| Formula | Space group | Case | Functional | Remark | Result |
|---|---|---|---|---|---|
| GaSiSe | R-3m | - | r²SCAN+rVV10 | - | energy barrier for interlayer sliding 1.54 meV/Å² |
| TiAsTe4 | #8 | - | r²SCAN+D4 | - | shear elastic modulus 15 GPa; E-modulus 39 GPa |
| SrBe3O4 | #190 | plane: (0 0 1), along: 1 0 0 | r2SCAN meta-GGA | - | ideal shear strength (ISS) 15.9 GPa; shear strain at maximum shear stress 38 % |
| CuAl2O4 | #91 | (110)-oriented surface | r²SCAN+U | - | γ_surf 1.43 J/m² |
| Ta2WAu2 | I4/mmm | - | optB86b-vdW | - | crystal density 18.32 g/cm^3; formation energy with respect to competing phases -24 meV/atom; density of states at the Fermi energy 0.50 per eV per atom |
| AlSiCN | #29 | carriers: holes | HSE06 with spin-orbit coupling where it matters, at 300 K | - | hole density-of-states effective mass (HSE06) 1.85 m_e |
| LuWN3 | #15 | - | DFT-LDA | - | static permittivity εs in the screened Coulomb potential of a point charge 15.1 |
| Tl5Nb4Se8 | R3m | - | r²SCAN+rVV10 | - | ΔEf -0.78 eV/atom |
| Ba2MgPoO6 | #225 | - | r2SCAN meta-GGA | - | ΔEf -2.29 eV/atom |
| LiCd2InS4 | #10 | (001)-oriented surface, atoms: as cut | r²SCAN+rVV10 | - | semilocal ionization energy 6.45 eV; CBM depth below vacuum (semi-local functional) 4.66 eV |
| MgIn4Te4 | #166 | pair: In Mg | a learned potential, in random cells that it relaxed and DFT didn't | - | MLFF-predicted energy of ordering for MLFF-relaxed structures not relaxed in DFT 38 meV/atom |
| Ba8Pt3P | R-3m | - | r²SCAN+rVV10 | - | ΔEf -0.72 eV/atom |
| CdAl2Te4 | #7 | - | a search for surface states (r²SCAN+rVV10) | - | calculated surface electronic gap from a semilocal exchange-correlation functional 1.71 eV |
| MnSn3O8 | P2/c | neutral O vacancy, O-rich | r²SCAN+rVV10 | - | defect formation energy 3.62 eV |
| PbZrO3 | #148 | - | DD-r²SCANH with spin-orbit coupling | - | calculated electronic band gap 4.47 eV |
| MoIn15Al16Sb32 | #111 | - | r2SCAN meta-GGA | - | mean atomic volume 32.0 A^3/atom |
| Hf5Sn2B8 | #187 | - | DFT (PBEsol) | - | bulk elastic modulus 183 GPa |
| Y3Zr2InSn2 | #63 | (100)-oriented surface | r2SCAN meta-GGA | - | Ead (intact CH4, r2SCAN) -0.24 eV |
| Hf2TaO5N | #14 | - | HSE06 hybrid DFT | - | calculated electronic band gap 4.48 eV |
| La4Ir9Si2 | P-3m1 | - | r²SCAN+rVV10 | - | bulk elastic modulus 195 GPa |
| Li2Mg8InGaO12 | #12 | - | r²SCAN+rVV10 | - | mean atomic volume 9.3 A^3/atom |
| BaLaGe2 | #59 | - | r2SCAN meta-GGA | - | ΔEf -0.81 eV/atom |
| NbSb2O5Cl | P-1 | - | HSE06 hybrid DFT | - | calculated minimum vertical gap between the valence and conduction bands 3.59 eV; calculated band-gap energy (incl. SOC) 2.87 eV |
| LaNiZn | #62 | (101)-oriented surface | r2SCAN meta-GGA | on (101), next to La and Ni | r2SCAN E_act for N2_ads dissociation 0.61 eV; TS energy for N2 bond scission calculated with the r2SCAN meta-GGA -0.55 eV; r2SCAN energy of N2 fragments coadsorbed on neighboring sites -1.94 eV |